Task: estimate the DFT (PBEsol) result for wolframite-type indium vanadate [P2/c, #13] (ε$_{biax}$ = +2.4% in the (001) plane).
Answer: mean electron mass 1.75 electron masses

Q: What does DFT (r2SCAN) give for Mg$_3$Hg$_2$Se$_5$ [R3m, #160]?
A: The mean electron mass is 0.09 electron masses.